Relaxed structures from a DFT study of a Ga vacancy near the interface of SiO2 on GaN(1-100)

They can include metastable forms and reference structures, such as a clean host or a free molecule. Learned potentials proposed many of the starting structures, and made any amorphous part.

A periodic cell (Ga79H4N80O70Si35, net moment 3 μB), relaxed in r2SCAN:
268
Lattice="12.7344 0 0 0 10.3688 0 -0.7418 0.9081 25.2844" pbc="T T T"
N 10.891 4.704 0.405
Ga 10.906 2.732 0.591
N 4.575 4.842 0.622
Ga 10.932 7.938 0.646
Ga 1.394 8.044 0.604
N 10.852 9.892 0.642
N 1.465 10.033 0.596
Ga 1.405 2.795 0.681
N 7.714 4.612 0.692
N 1.396 4.748 0.657
Ga 7.741 8.018 0.69
Ga 4.596 2.884 0.801
Ga 4.552 8.063 0.802
N 4.625 10.017 0.826
Ga 7.733 2.701 0.947
N 7.7 9.987 0.901
Ga 12.521 0.238 1.492
Ga 9.338 5.363 1.543
Ga 12.479 5.424 1.454
N 12.512 2.188 1.569
Ga 6.171 5.428 1.647
Ga 2.969 5.48 1.583
N 9.344 7.312 1.624
N 12.548 7.376 1.581
Ga 9.349 0.212 1.722
Ga 2.987 0.283 1.689
N 2.983 2.234 1.679
N 9.408 2.157 1.726
N 2.921 7.421 1.67
N 6.163 7.371 1.681
Ga 6.151 0.269 1.837
N 6.113 2.208 1.835
N 12.497 4.785 3.327
Ga 12.513 2.822 3.412
N 2.97 4.807 3.421
N 9.346 4.774 3.417
Ga 12.527 8.005 3.417
N 12.525 9.968 3.369
Ga 2.967 2.849 3.501
Ga 9.372 2.822 3.522
N 6.151 4.804 3.486
Ga 2.943 8.027 3.499
Ga 6.163 7.998 3.519
Ga 9.351 7.969 3.464
N 9.352 9.928 3.525
N 2.967 9.979 3.495
Ga 6.144 2.855 3.611
N 6.151 9.946 3.609
Ga 1.356 5.436 4.308
Ga 10.948 5.415 4.344
Ga 1.351 0.24 4.366
Ga 10.964 0.223 4.379
N 1.358 2.192 4.372
N 7.774 2.188 4.449
N 10.964 2.18 4.411
Ga 7.765 5.419 4.392
Ga 4.528 5.451 4.397
N 1.354 7.379 4.403
N 4.541 7.389 4.418
N 7.764 7.364 4.422
N 10.958 7.366 4.388
Ga 4.541 0.242 4.457
Ga 7.771 0.228 4.454
N 4.533 2.193 4.457
N 1.185 4.721 6.084
Ga 1.37 2.814 6.219
Ga 10.945 2.828 6.238
N 4.706 4.738 6.162
N 7.773 4.785 6.235
N 10.932 4.785 6.201
Ga 1.355 7.991 6.24
Ga 10.952 8.007 6.232
N 1.361 9.963 6.208
N 10.95 9.96 6.222
Ga 4.541 2.836 6.281
Ga 7.764 2.831 6.274
Ga 4.565 7.994 6.261
Ga 7.764 8.01 6.258
N 4.553 9.96 6.272
N 7.763 9.96 6.277
N 2.947 2.179 7.145
N 6.164 2.187 7.169
N 9.359 2.192 7.184
N 12.519 2.179 7.161
Ga 6.174 5.436 7.169
Ga 9.359 5.422 7.16
Ga 12.514 5.438 7.168
N -0.207 7.379 7.211
N 6.16 7.379 7.176
N 9.368 7.373 7.162
N 2.954 7.567 7.221
Ga -0.208 10.596 7.16
Ga 2.948 10.582 7.163
Ga 6.154 10.603 7.165
Ga 9.365 10.605 7.159
Ga -0.223 2.831 8.982
Ga 2.959 2.826 8.954
Ga 6.168 2.837 8.993
Ga 9.345 2.833 9.023
N -0.227 4.79 8.998
N 6.185 4.792 9
N 9.357 4.783 9.002
Ga 6.149 8.021 9.012
Ga 9.373 8.017 8.992
N -0.206 9.963 8.995
N 2.956 9.97 9.005
N 6.149 9.966 8.989
N 9.355 9.972 8.993
N 2.96 4.742 9.145
Ga -0.182 8.02 9.063
Ga 2.957 8.015 9.097
N 1.367 2.17 9.861
N 4.568 2.179 9.863
N 10.934 2.2 9.946
Ga 7.777 5.407 9.944
Ga 1.351 5.467 9.907
Ga 4.584 5.455 9.87
N 7.769 7.359 9.868
Ga 1.375 10.579 9.945
Ga 4.555 10.591 9.915
Ga 7.741 10.625 9.88
Ga 10.946 10.61 9.916
N 7.744 2.211 9.956
Ga 10.927 5.412 9.96
N 4.561 7.395 9.995
N 10.953 7.366 9.958
N 1.392 7.403 10.096
Ga 1.377 2.872 11.634
Ga 4.551 2.848 11.658
N 1.354 4.835 11.725
N 4.569 4.807 11.683
Ga 7.776 8.036 11.653
N 4.533 9.959 11.736
N 7.723 9.98 11.68
N 10.949 9.954 11.732
Ga 7.715 2.835 11.817
Ga 10.941 2.848 11.783
N 7.791 4.777 11.804
N 10.906 4.796 11.811
Ga 10.958 8.005 11.78
N 1.385 9.932 11.77
Ga 4.578 8.026 11.861
Ga 1.409 8.014 12.032
N 2.951 2.23 12.519
N -0.162 2.148 12.616
N 9.338 2.148 12.65
N 6.255 7.336 12.621
Ga 9.326 10.584 12.602
N 6.089 2.143 12.72
Ga 2.984 5.413 12.651
Ga 6.153 5.381 12.66
N 9.323 7.422 12.66
Ga -0.203 10.548 12.703
Ga 6.135 10.548 12.673
Ga 2.961 10.618 12.726
Ga -0.218 5.37 12.762
Ga 9.344 5.44 12.818
N -0.245 7.322 12.919
N 3.101 7.368 13.117
H 9.366 2.424 13.634
Si 0.036 2.759 14.248
Si 2.895 2.865 14.163
O 5.991 4.411 14.19
O 2.885 4.453 14.156
O 6.096 9.54 14.198
O 9.165 9.777 14.2
H 2.887 10.287 14.203
Si 5.757 2.837 14.326
O -0.192 4.341 14.265
Si 6.375 7.968 14.268
Si 9.22 8.181 14.268
O -0.226 9.616 14.28
Si 12.15 8.076 14.526
O 9.466 5.029 14.592
O 1.509 2.3 14.785
O 4.274 2.356 14.822
Si 3.632 7.477 14.899
O 7.832 7.601 14.905
O 5.212 7.079 14.958
O 10.606 7.753 14.957
O 11.648 1.92 15.054
O 6.68 2.145 15.422
O 3.681 8.916 15.69
O 0.17 7.378 15.765
O 2.853 6.443 15.861
Si 9.361 4.709 16.165
O 7.9 4.132 16.517
Si 11.37 2.291 16.599
O 10.384 3.538 16.607
Si 7.273 2.693 16.817
O 8.254 1.471 17.132
O 9.616 5.88 17.247
O 0.041 2.717 17.259
Si 3.898 9.171 17.294
O 10.783 1.031 17.42
Si 0.1 7.594 17.384
Si 2.788 6.419 17.494
O 0.403 9.174 17.569
O 2.8 10.305 17.666
O 1.246 6.595 17.951
O 3.632 7.717 17.978
O 5.293 9.636 18.002
O 6.291 2.936 18.059
Si 9.36 1.074 18.197
O 3.424 5.101 18.174
O 11.48 7.303 18.195
Si 1.437 9.997 18.486
Si 10.12 6.543 18.626
Si 0.428 2.511 18.813
O 9.029 10.021 18.806
O 0.811 0.973 19.078
O 1.636 3.478 19.129
O 8.937 7.509 19.145
O 9.397 2.237 19.327
Si 3.106 4.017 19.348
O 4.143 2.79 19.368
Si 5.73 2.554 19.515
Si 5.63 9.847 19.604
O 11.934 2.943 19.747
O 1.821 9.006 19.678
Si 8.552 8.899 19.848
O 6.045 1.018 19.855
O 10.439 5.598 19.929
O 6.938 8.978 20.052
Si 10.586 2.392 20.422
O 4.307 9.55 20.515
O 6.372 3.434 20.723
O 3.154 4.651 20.824
Si 2.909 8.765 20.827
O 10.892 0.907 20.948
O 3.29 7.215 20.882
O 8.164 5.333 21.15
O 5.483 5.847 21.219
O 9.421 9.094 21.22
Si 9.765 5.079 21.319
O 10.083 3.495 21.484
Si 6.686 4.798 21.531
Si 3.882 5.888 21.521
O 12.06 8.982 21.774
Si 10.715 9.908 21.792
O 2.067 9.136 22.147
O 10.352 5.766 22.7
Si 0.585 9.284 22.788
O 3.481 5.808 23.1
O 0.322 10.873 23.108
O 6.69 4.676 23.155
O 10.535 10.428 23.306
O 2.635 0.893 23.842
O 8.215 11.049 23.819
O 8.268 6.601 23.931
O 5.433 11.08 23.885
Si 9.874 6.467 24.092
O 5.632 6.824 24.125
Si 6.897 5.85 24.243
O 0.548 8.425 24.154
Si 9.749 1.039 24.282
Si 1.099 1.289 24.256
O 10.096 2.604 24.36
O 0.789 2.853 24.361
Si 4.04 6.632 24.361
O 10.434 7.929 24.361
Si 6.866 1.177 24.543
Si 4.035 1.308 24.499
O 4.08 2.904 24.541
O 3.48 8.113 24.515
H 7.052 8.729 24.467
O 6.961 2.75 24.664
H 0.688 5.993 24.974

A periodic cell (Ga79H4N80O70Si35, charge +1, net moment 4 μB), relaxed in r2SCAN:
268
Lattice="12.7344 0 0 0 10.3688 0 -0.7418 0.9081 25.2844" pbc="T T T"
N 10.89 4.702 0.401
Ga 10.905 2.731 0.579
N 1.396 4.749 0.648
N 4.575 4.842 0.619
Ga 10.933 7.94 0.634
Ga 1.393 8.047 0.593
N 10.853 9.892 0.638
N 1.466 10.034 0.592
Ga 1.405 2.795 0.668
N 7.716 4.612 0.688
Ga 7.744 8.02 0.68
Ga 4.597 2.885 0.789
Ga 4.553 8.065 0.793
N 4.625 10.017 0.821
Ga 7.735 2.701 0.935
N 7.702 9.987 0.896
Ga 12.474 5.427 1.432
Ga 12.521 0.239 1.477
Ga 9.339 5.364 1.529
N 12.513 2.188 1.562
Ga 6.175 5.43 1.628
Ga 2.968 5.484 1.562
N 9.345 7.312 1.62
N 12.549 7.377 1.578
Ga 9.351 0.213 1.712
Ga 2.988 0.286 1.676
N 2.983 2.237 1.674
N 9.408 2.157 1.72
N 2.921 7.423 1.669
N 6.163 7.372 1.677
Ga 6.153 0.269 1.825
N 6.114 2.208 1.827
N 12.492 4.786 3.317
Ga 12.508 2.821 3.397
N 2.967 4.812 3.418
N 9.347 4.775 3.411
Ga 12.521 8.011 3.405
N 12.525 9.971 3.365
Ga 9.374 2.822 3.512
Ga 2.967 2.851 3.49
N 6.157 4.804 3.481
Ga 2.941 8.036 3.487
Ga 6.171 8.004 3.507
Ga 9.353 7.973 3.453
N 9.353 9.93 3.521
N 2.968 9.985 3.491
Ga 6.152 2.852 3.598
N 6.153 9.95 3.605
Ga 1.342 5.448 4.266
Ga 10.944 5.42 4.332
Ga 4.537 5.467 4.347
Ga 1.35 0.245 4.35
Ga 4.543 0.245 4.441
Ga 7.774 0.231 4.447
Ga 10.963 0.225 4.373
N 1.358 2.197 4.366
N 7.776 2.19 4.447
N 10.965 2.183 4.409
Ga 7.773 5.424 4.381
N 1.355 7.385 4.403
N 4.54 7.397 4.417
N 7.766 7.368 4.42
N 10.959 7.369 4.387
N 4.535 2.198 4.451
N 1.133 4.71 6.053
N 4.776 4.72 6.119
Ga 1.357 2.79 6.209
Ga 10.942 2.826 6.233
N 7.781 4.785 6.229
N 10.935 4.785 6.194
Ga 1.333 8.022 6.226
Ga 4.589 8.024 6.246
Ga 10.948 8.013 6.226
N 1.362 9.984 6.207
N 10.951 9.963 6.22
Ga 4.556 2.801 6.274
Ga 7.773 2.828 6.269
Ga 7.773 8.016 6.252
N 4.554 9.98 6.271
N 7.765 9.963 6.274
N 2.948 2.208 7.149
N 6.17 2.191 7.171
N 9.361 2.194 7.186
N 12.516 2.184 7.164
Ga 9.364 5.426 7.163
Ga 6.217 5.451 7.182
Ga 12.486 5.452 7.181
N -0.204 7.388 7.213
N 6.16 7.386 7.177
N 9.37 7.375 7.163
N 2.955 7.639 7.223
Ga 2.947 10.594 7.164
Ga 6.165 10.606 7.168
Ga 9.367 10.607 7.161
Ga 12.518 10.601 7.165
Ga -0.226 2.831 8.989
Ga 2.959 2.801 8.98
Ga 6.173 2.838 9
Ga 9.347 2.834 9.027
N -0.225 4.794 8.999
N 6.186 4.796 8.999
N 9.359 4.786 9.001
Ga 6.155 8.03 9.019
Ga 9.374 8.021 8.997
N -0.207 9.969 8.997
N 2.956 9.985 9.005
N 6.152 9.971 8.99
N 9.356 9.974 8.994
Ga -0.186 8.029 9.071
Ga 2.956 8.037 9.131
N 2.961 4.731 9.205
N 1.363 2.171 9.869
N 4.573 2.179 9.87
Ga 1.328 5.479 9.938
Ga 4.608 5.469 9.895
N 7.769 7.361 9.87
Ga 4.564 10.593 9.925
Ga 7.745 10.628 9.887
Ga 10.943 10.612 9.925
N 7.745 2.215 9.959
N 10.934 2.203 9.95
Ga 7.785 5.41 9.955
Ga 10.923 5.415 9.971
N 4.563 7.403 9.998
N 10.954 7.368 9.962
Ga 1.367 10.58 9.958
N 1.391 7.41 10.1
Ga 4.553 2.843 11.673
Ga 1.374 2.868 11.651
N 1.354 4.833 11.737
N 4.564 4.804 11.69
Ga 7.778 8.037 11.661
N 4.533 9.96 11.74
N 7.724 9.981 11.683
N 10.949 9.954 11.736
Ga 7.716 2.834 11.827
Ga 10.941 2.848 11.793
N 7.79 4.777 11.807
N 10.906 4.796 11.815
Ga 10.958 8.007 11.791
N 1.385 9.933 11.776
Ga 4.579 8.029 11.879
Ga 1.409 8.018 12.058
N 2.95 2.228 12.524
N -0.164 2.147 12.621
N 6.255 7.335 12.624
Ga 9.327 10.585 12.612
N 6.089 2.141 12.723
N 9.338 2.148 12.655
Ga 2.982 5.416 12.671
Ga 6.158 5.383 12.673
N 9.322 7.421 12.664
Ga -0.206 10.549 12.714
Ga 6.139 10.548 12.682
Ga 2.962 10.617 12.736
Ga -0.225 5.371 12.78
Ga 9.344 5.441 12.829
N -0.246 7.322 12.926
N 3.099 7.368 13.122
H 9.365 2.425 13.64
Si 2.893 2.859 14.174
O 2.883 4.447 14.165
O 5.979 4.407 14.19
O 6.093 9.537 14.2
O 9.16 9.775 14.204
H 2.89 10.277 14.211
Si 0.033 2.754 14.26
Si 5.756 2.832 14.336
O -0.188 4.338 14.272
Si 6.374 7.965 14.277
Si 9.218 8.18 14.277
O -0.222 9.613 14.284
Si 12.151 8.075 14.539
O 9.47 5.022 14.594
O 1.507 2.29 14.787
O 4.273 2.346 14.825
Si 3.632 7.477 14.916
O 7.831 7.595 14.907
O 5.211 7.071 14.956
O 10.605 7.752 14.959
O 11.641 1.914 15.055
O 6.683 2.139 15.423
O 3.688 8.918 15.695
O 0.171 7.373 15.771
O 2.85 6.441 15.867
Si 9.361 4.702 16.171
O 7.899 4.124 16.51
Si 11.366 2.281 16.606
O 10.385 3.532 16.609
Si 7.277 2.684 16.823
O 8.258 1.461 17.127
O 9.614 5.878 17.244
O 0.042 2.707 17.255
Si 3.898 9.172 17.304
O 10.782 1.02 17.422
Si 0.1 7.591 17.393
Si 2.787 6.417 17.504
O 0.402 9.172 17.57
O 2.797 10.305 17.666
O 1.245 6.592 17.958
O 3.632 7.716 17.98
O 5.293 9.636 18.008
O 6.297 2.926 18.063
Si 9.359 1.062 18.199
O 3.426 5.098 18.177
O 11.477 7.3 18.196
Si 1.434 9.996 18.489
Si 10.118 6.537 18.627
Si 0.427 2.509 18.812
O 9.027 10.009 18.806
O 0.808 0.971 19.082
O 1.633 3.478 19.126
O 8.933 7.499 19.149
O 9.394 2.227 19.326
Si 3.106 4.008 19.346
O 4.141 2.779 19.358
Si 5.728 2.546 19.517
Si 5.63 9.841 19.611
O 11.929 2.941 19.741
O 1.818 9.004 19.68
Si 8.549 8.889 19.85
O 6.044 1.012 19.865
O 10.438 5.588 19.925
O 6.936 8.971 20.058
Si 10.584 2.385 20.419
O 4.306 9.541 20.52
O 6.364 3.432 20.725
O 3.161 4.636 20.825
Si 2.907 8.757 20.825
O 10.894 0.901 20.949
O 3.28 7.205 20.876
O 8.163 5.327 21.151
O 5.483 5.851 21.219
O 9.42 9.087 21.221
Si 9.763 5.069 21.312
O 10.081 3.486 21.484
Si 6.683 4.797 21.526
Si 3.881 5.882 21.513
O 12.059 8.973 21.771
Si 10.715 9.901 21.786
O 2.069 9.125 22.149
O 10.35 5.759 22.696
Si 0.585 9.275 22.781
O 3.483 5.805 23.096
O 0.321 10.864 23.105
O 6.687 4.68 23.154
O 10.538 10.418 23.305
O 2.636 0.889 23.837
O 8.218 11.045 23.815
O 8.268 6.609 23.934
O 5.434 11.075 23.881
Si 9.875 6.466 24.081
O 5.632 6.831 24.134
Si 1.1 1.286 24.244
Si 6.897 5.854 24.234
O 0.546 8.418 24.152
Si 9.752 1.036 24.271
O 10.1 2.6 24.355
O 0.791 2.85 24.354
Si 4.039 6.632 24.351
O 10.443 7.923 24.36
Si 6.868 1.175 24.533
Si 4.037 1.306 24.489
O 4.082 2.901 24.535
O 3.471 8.11 24.515
H 7.053 8.731 24.458
O 6.962 2.747 24.657
H 0.689 5.992 24.965

A periodic cell (Ga79H4N80O70Si35, charge +4, net moment 1 μB), relaxed in r2SCAN:
268
Lattice="12.7344 0 0 0 10.3688 0 -0.7418 0.9081 25.2844" pbc="T T T"
N 10.887 4.708 0.402
Ga 10.9 2.743 0.559
Ga 1.404 2.811 0.648
N 1.398 4.764 0.643
N 4.573 4.861 0.628
Ga 7.749 8.037 0.642
Ga 10.93 7.955 0.587
Ga 1.398 8.065 0.563
N 10.852 9.903 0.625
N 1.468 10.048 0.585
N 7.704 4.628 0.702
Ga 4.593 2.909 0.777
Ga 4.559 8.088 0.76
N 4.626 10.036 0.813
Ga 7.728 2.72 0.933
N 7.698 10.001 0.89
Ga 12.517 0.256 1.434
Ga 12.467 5.439 1.393
Ga 9.336 5.38 1.501
Ga 2.969 5.51 1.539
Ga 2.99 0.312 1.643
N 12.512 2.201 1.555
Ga 6.168 5.45 1.623
N 9.35 7.327 1.601
N 12.548 7.386 1.552
Ga 9.35 0.228 1.685
N 9.405 2.17 1.718
N 2.981 2.26 1.679
N 2.924 7.446 1.657
N 6.171 7.392 1.657
Ga 6.151 0.298 1.803
N 6.101 2.236 1.844
N 12.486 4.799 3.311
Ga 12.495 8.03 3.338
Ga 12.495 2.834 3.371
N 2.968 4.838 3.431
N 9.336 4.795 3.411
Ga 9.355 7.992 3.413
Ga 2.956 8.086 3.442
N 12.523 9.983 3.357
Ga 9.369 2.842 3.493
Ga 2.963 2.879 3.477
N 6.124 4.838 3.532
Ga 6.197 8.052 3.454
N 9.352 9.946 3.513
N 2.977 10.029 3.49
Ga 6.144 2.886 3.602
N 6.148 9.994 3.607
Ga 1.331 5.443 4.242
Ga 10.958 0.243 4.348
Ga 1.346 0.28 4.294
Ga 10.935 5.43 4.308
Ga 4.515 5.533 4.332
Ga 4.546 0.297 4.435
Ga 7.78 0.262 4.422
N 1.35 2.215 4.366
N 7.771 2.216 4.449
N 10.96 2.197 4.408
Ga 7.769 5.455 4.359
N 1.37 7.389 4.362
N 4.559 7.445 4.366
N 7.773 7.398 4.409
N 10.965 7.382 4.378
N 4.522 2.281 4.514
N 1.136 4.715 6.045
Ga 1.103 8.099 6.051
Ga 1.326 2.794 6.192
Ga 10.924 2.834 6.217
N 7.757 4.797 6.226
N 10.924 4.795 6.194
Ga 4.695 8.019 6.161
Ga 10.907 8.026 6.195
Ga 7.813 8.056 6.22
N 1.352 9.969 6.196
N 10.947 9.97 6.218
Ga 7.766 2.838 6.255
Ga 4.51 2.9 6.319
N 4.551 9.944 6.269
N 7.76 9.998 6.271
N 4.419 5.009 6.401
N 2.92 2.178 7.147
Ga 2.948 10.531 7.12
Ga 6.158 0.267 7.15
N 6.13 2.244 7.17
N 9.348 2.208 7.193
N 12.503 2.187 7.169
Ga 9.362 5.431 7.151
Ga 12.482 5.437 7.151
Ga 6.284 5.497 7.197
N -0.19 7.379 7.209
N 6.223 7.41 7.178
N 9.377 7.38 7.172
Ga 9.363 10.624 7.16
Ga 12.495 10.616 7.165
N 3.602 5.639 7.34
N 3.416 6.902 7.292
Ga 2.951 2.421 8.992
Ga -0.244 2.802 8.99
Ga 6.191 2.823 9.006
Ga 9.347 2.824 9.032
N -0.222 4.773 8.987
N 6.215 4.789 9
N 9.363 4.78 8.997
Ga 9.387 8.029 9.003
Ga 6.214 8.064 9.007
N 2.961 9.889 8.97
N -0.213 9.967 8.996
N 6.167 9.992 8.98
N 9.362 9.978 8.997
Ga 2.99 7.931 9.132
Ga -0.204 8.043 9.05
N 1.349 2.14 9.893
N 4.576 2.166 9.883
N 7.786 7.358 9.886
Ga 4.586 10.517 9.939
Ga 7.763 10.632 9.906
Ga 10.936 10.608 9.948
N 7.745 2.217 9.975
N 10.934 2.199 9.966
Ga 7.839 5.41 9.992
Ga 10.886 5.409 9.992
N 4.606 7.413 10.024
N 10.972 7.358 9.969
Ga 1.358 10.486 9.977
Ga 1.053 5.56 10.109
Ga 4.877 5.555 10.056
N 1.401 7.397 10.075
Ga 1.372 2.831 11.692
Ga 4.556 2.811 11.712
N 4.547 4.777 11.693
Ga 7.792 8.034 11.689
N 7.73 9.976 11.692
Ga 10.941 2.836 11.822
N 1.372 4.8 11.753
N 7.791 4.769 11.828
N 10.916 4.787 11.826
Ga 10.968 7.997 11.819
N 1.393 9.913 11.794
N 10.955 9.942 11.751
N 4.539 9.955 11.754
Ga 7.721 2.824 11.857
Ga 4.589 8.042 11.955
Ga 1.431 8.029 12.182
N 2.952 2.207 12.539
N -0.164 2.132 12.637
N 6.263 7.319 12.641
Ga 9.333 10.577 12.639
N 6.09 2.133 12.736
N 9.34 2.14 12.675
Ga 2.987 5.418 12.712
Ga 6.186 5.377 12.745
N 9.333 7.411 12.679
Ga -0.213 10.54 12.745
Ga 6.159 10.545 12.71
Ga 2.97 10.608 12.771
Ga -0.249 5.353 12.857
Ga 9.35 5.435 12.871
N -0.234 7.296 12.947
N 3.105 7.355 13.146
H 9.37 2.413 13.662
Si 2.889 2.833 14.208
O 2.87 4.419 14.171
O 5.934 4.385 14.212
O 6.083 9.517 14.204
O 9.152 9.764 14.219
H 2.906 10.221 14.232
Si 0.028 2.714 14.303
O -0.17 4.303 14.306
Si 6.382 7.952 14.313
Si 9.227 8.172 14.306
O -0.17 9.579 14.287
Si 5.753 2.803 14.375
O 9.49 4.996 14.607
Si 12.169 8.057 14.589
O 1.508 2.242 14.793
O 4.267 2.308 14.835
O 7.84 7.575 14.919
O 5.221 7.036 14.959
Si 3.649 7.457 14.993
O 10.618 7.747 14.97
O 11.629 1.864 15.058
O 6.686 2.104 15.434
O 3.716 8.906 15.721
O 0.186 7.333 15.792
O 2.86 6.404 15.898
Si 9.367 4.662 16.196
O 7.898 4.083 16.49
Si 11.36 2.226 16.628
O 10.39 3.487 16.599
Si 7.291 2.643 16.847
O 8.276 1.419 17.11
O 0.047 2.655 17.244
O 9.619 5.846 17.25
Si 3.904 9.165 17.349
O 10.78 0.962 17.43
Si 0.107 7.561 17.43
Si 2.795 6.387 17.553
O 0.409 9.144 17.568
O 2.789 10.289 17.676
O 1.25 6.559 17.985
O 3.639 7.696 17.994
O 5.301 9.626 18.032
O 6.318 2.886 18.085
Si 9.354 1.017 18.21
O 3.444 5.071 18.206
O 11.471 7.274 18.2
Si 1.427 9.975 18.504
Si 10.114 6.51 18.641
Si 0.428 2.482 18.814
O 9.003 9.973 18.817
O 0.794 0.943 19.096
O 1.641 3.447 19.108
O 8.926 7.465 19.154
O 9.389 2.202 19.314
O 4.151 2.745 19.368
Si 3.112 3.968 19.365
Si 5.737 2.514 19.544
Si 5.636 9.816 19.644
O 11.919 2.925 19.722
O 1.815 8.973 19.683
O 6.057 0.983 19.9
O 10.439 5.555 19.928
Si 8.539 8.851 19.866
O 6.929 8.928 20.086
Si 10.579 2.365 20.409
O 4.303 9.509 20.534
O 6.364 3.411 20.747
O 3.155 4.595 20.846
Si 2.903 8.73 20.832
O 10.887 0.88 20.94
O 3.255 7.172 20.884
O 8.159 5.313 21.161
O 5.473 5.834 21.221
O 9.418 9.055 21.232
Si 9.755 5.038 21.311
O 10.071 3.456 21.482
Si 6.676 4.787 21.528
Si 3.871 5.853 21.513
O 12.056 8.958 21.769
Si 10.71 9.882 21.776
O 2.07 9.118 22.155
O 10.339 5.731 22.699
Si 0.582 9.265 22.768
O 3.489 5.788 23.107
O 0.313 10.856 23.103
O 6.677 4.694 23.166
O 10.534 10.407 23.302
O 2.636 0.901 23.828
O 8.216 11.068 23.808
O 5.433 11.088 23.874
O 8.266 6.627 23.963
Si 9.873 6.463 24.061
O 0.541 8.409 24.146
Si 9.755 1.048 24.243
Si 1.098 1.296 24.217
Si 6.889 5.871 24.231
O 5.63 6.859 24.159
O 10.111 2.609 24.348
O 0.791 2.859 24.348
Si 4.035 6.642 24.338
O 10.464 7.911 24.346
H 7.074 8.759 24.422
Si 6.865 1.194 24.517
Si 4.036 1.325 24.467
O 4.082 2.919 24.536
O 3.45 8.113 24.51
O 6.95 2.764 24.665
H 0.696 6.008 24.958
